| compound | symmetry | theory | result |
|---|---|---|---|
| Sr2CoIrO6 | P-1, No. 2 | r2SCAN+U | stiffness coefficient c11 207 GPa; stiffness coefficient c12 127 GPa; stiffness coefficient c13 96.8 GPa; stiffness coefficient c22 207 GPa; stiffness coefficient c23 105 GPa; stiffness coefficient c33 250 GPa |
| Sr2FeInO5 | Cmc21 | r2SCAN+U | stiffness coefficient c11 241 GPa; stiffness coefficient c12 84.2 GPa; stiffness coefficient c13 64.5 GPa; stiffness coefficient c22 179 GPa; stiffness coefficient c23 71.4 GPa; stiffness coefficient c33 140 GPa |
| Sc4Ru2Sn5 | P2/m, No. 10 | DFT-r2SCAN | stiffness coefficient c11 151 GPa; stiffness coefficient c12 42.1 GPa; stiffness coefficient c13 55.4 GPa; stiffness coefficient c22 141 GPa; stiffness coefficient c23 55.7 GPa; stiffness coefficient c33 146 GPa |
| C28H28Br2Cd2N4O10 | P-1, No. 2 | r2SCAN+rVV10 | stiffness coefficient c11 23.9 GPa; stiffness coefficient c12 14.1 GPa; stiffness coefficient c13 12.2 GPa; stiffness coefficient c22 41.0 GPa; stiffness coefficient c23 8.6 GPa; stiffness coefficient c33 14.4 GPa |
| YIrGa4 | Cmcm, No. 63 | DFT-r2SCAN | stiffness coefficient c44 39.8 GPa; stiffness coefficient c55 65.7 GPa; stiffness coefficient c66 38.4 GPa |
| Sn2SeS | P21/m, No. 11 | r2SCAN+rVV10 | stiffness coefficient c46 0.2 GPa |
| MgGa2GeN4 | I-42m | DFT-r2SCAN | stiffness coefficient c11 266 GPa; stiffness coefficient c12 132 GPa; stiffness coefficient c13 147 GPa; stiffness coefficient c33 242 GPa; stiffness coefficient c44 152 GPa; stiffness coefficient c66 138 GPa |
| Hf3GaC | Cmcm, No. 63 | DFT-r2SCAN | stiffness coefficient c44 110 GPa; stiffness coefficient c55 121 GPa; stiffness coefficient c66 137 GPa |
| Ni5Si3 | Cmmm, No. 65 | DFT-r2SCAN | stiffness coefficient c11 291 GPa; stiffness coefficient c12 198 GPa; stiffness coefficient c13 176 GPa; stiffness coefficient c22 306 GPa; stiffness coefficient c23 141 GPa; stiffness coefficient c33 369 GPa |
| InCrVF6 | P312, No. 149 | r2SCAN+U | stiffness coefficient c11 77.6 GPa; stiffness coefficient c12 45.6 GPa; stiffness coefficient c13 26.3 GPa; stiffness coefficient c33 41.2 GPa; stiffness coefficient c44 10.5 GPa; stiffness coefficient c15 3.1 GPa |
| HfZrPd2 | Amm2, No. 38 | DFT-r2SCAN | stiffness coefficient c44 8.1 GPa; stiffness coefficient c55 76.9 GPa; stiffness coefficient c66 76.2 GPa |
| CuAu2F8 | P-1, No. 2 | r2SCAN+rVV10 | stiffness coefficient c44 8.6 GPa; stiffness coefficient c55 33.9 GPa; stiffness coefficient c66 10.1 GPa; stiffness coefficient c14 9.5 GPa; stiffness coefficient c15 -4.3 GPa; stiffness coefficient c16 1.6 GPa |
| Ca8Fe5W3O24 | P-1, No. 2 | r2SCAN+U | stiffness coefficient c24 -0.8 GPa; stiffness coefficient c25 -1.3 GPa; stiffness coefficient c26 -2.0 GPa; stiffness coefficient c34 1.5 GPa; stiffness coefficient c35 4.9 GPa; stiffness coefficient c36 -2.0 GPa |
| Sc4TeSe3 | Pmmm, No. 47 | DFT-r2SCAN | stiffness coefficient c11 132 GPa; stiffness coefficient c12 24.2 GPa; stiffness coefficient c13 83.1 GPa; stiffness coefficient c22 192 GPa; stiffness coefficient c23 25.7 GPa; stiffness coefficient c33 135 GPa |
| LiDyP4O12 | C2/c, No. 15 | DFT-r2SCAN | stiffness coefficient c11 135 GPa; stiffness coefficient c12 12.6 GPa; stiffness coefficient c13 38.8 GPa; stiffness coefficient c22 141 GPa; stiffness coefficient c23 36.0 GPa; stiffness coefficient c33 114 GPa |
| C34H26Co2N8O10 | P-1, No. 2 | r2SCAN+rVV10 | stiffness coefficient c11 54.0 GPa; stiffness coefficient c12 27.9 GPa; stiffness coefficient c13 31.7 GPa; stiffness coefficient c22 38.1 GPa; stiffness coefficient c23 21.7 GPa; stiffness coefficient c33 55.8 GPa |
| Na3AlAs2 | Ibam | DFT-r2SCAN | stiffness coefficient c44 13.7 GPa; stiffness coefficient c55 20.9 GPa; stiffness coefficient c66 22.1 GPa |
| BaBi5 | Immm, No. 71 | r2SCAN+rVV10 | stiffness coefficient c44 5.9 GPa; stiffness coefficient c55 26.0 GPa; stiffness coefficient c66 3.3 GPa |
| Ca3InGa2 | P4/mmm, No. 123 | DFT-r2SCAN | stiffness coefficient c11 58.4 GPa; stiffness coefficient c12 31.3 GPa; stiffness coefficient c13 32.4 GPa; stiffness coefficient c33 57.5 GPa; stiffness coefficient c44 43.6 GPa; stiffness coefficient c66 43.7 GPa |
| CePt3B | P4mm, No. 99 | DFT-r2SCAN | stiffness coefficient c11 246 GPa; stiffness coefficient c12 149 GPa; stiffness coefficient c13 137 GPa; stiffness coefficient c33 260 GPa; stiffness coefficient c44 60.3 GPa; stiffness coefficient c66 108 GPa |
| Ca2Al2SiO7 | P21, No. 4 | DFT-r2SCAN | stiffness coefficient c44 79.2 GPa; stiffness coefficient c55 43.2 GPa; stiffness coefficient c66 34.8 GPa; stiffness coefficient c15 -0.3 GPa; stiffness coefficient c25 1.5 GPa; stiffness coefficient c35 -3.6 GPa |
| CaLaCoNbO6 | Pc, No. 7 | r2SCAN+U | stiffness coefficient c11 255 GPa; stiffness coefficient c12 115 GPa; stiffness coefficient c13 119 GPa; stiffness coefficient c22 234 GPa; stiffness coefficient c23 117 GPa; stiffness coefficient c33 238 GPa |
| TaAlB | Cmcm, No. 63 | DFT-r2SCAN | stiffness coefficient c11 306 GPa; stiffness coefficient c12 146 GPa; stiffness coefficient c13 172 GPa; stiffness coefficient c22 305 GPa; stiffness coefficient c23 123 GPa; stiffness coefficient c33 382 GPa |
| Ti2Cu3 | P4/nmm, No. 129 | DFT-r2SCAN | stiffness coefficient c11 193 GPa; stiffness coefficient c12 144 GPa; stiffness coefficient c13 113 GPa; stiffness coefficient c33 231 GPa; stiffness coefficient c44 83.9 GPa; stiffness coefficient c66 130 GPa |
| Dy2Sn2O7 | Fd-3m, No. 227 | DFT-r2SCAN | stiffness coefficient c11 341 GPa; stiffness coefficient c12 115 GPa; stiffness coefficient c44 98.7 GPa |
| Ag5Al2F12 | C2/m | DFT-r2SCAN | stiffness coefficient c44 5.2 GPa; stiffness coefficient c55 7.5 GPa; stiffness coefficient c66 12.1 GPa; stiffness coefficient c15 15.8 GPa; stiffness coefficient c25 6.6 GPa; stiffness coefficient c35 -0.2 GPa |
| NbCoGa | P-62m | DFT-r2SCAN | stiffness coefficient c11 318 GPa; stiffness coefficient c12 124 GPa; stiffness coefficient c13 143 GPa; stiffness coefficient c33 270 GPa; stiffness coefficient c44 123 GPa |
| Ba6As3O2 | I4/mmm, No. 139 | r2SCAN+rVV10 | stiffness coefficient c11 59.9 GPa; stiffness coefficient c12 37.3 GPa; stiffness coefficient c13 27.2 GPa; stiffness coefficient c33 69.5 GPa; stiffness coefficient c44 13.7 GPa; stiffness coefficient c66 26.8 GPa |
| Y3In5S12 | P21/m, No. 11 | DFT-r2SCAN | stiffness coefficient c46 -2.6 GPa |
| Zr4AlC2P | P-6m2, No. 187 | DFT-r2SCAN | stiffness coefficient c11 280 GPa; stiffness coefficient c12 77.4 GPa; stiffness coefficient c13 87.5 GPa; stiffness coefficient c33 263 GPa; stiffness coefficient c44 112 GPa |
| NdAu2In | Fm-3m, No. 225 | DFT-r2SCAN | stiffness coefficient c11 115 GPa; stiffness coefficient c12 82.1 GPa; stiffness coefficient c44 20.8 GPa |
| InSb2Se | C2/m, No. 12 | r2SCAN+rVV10 | stiffness coefficient c46 -0.4 GPa |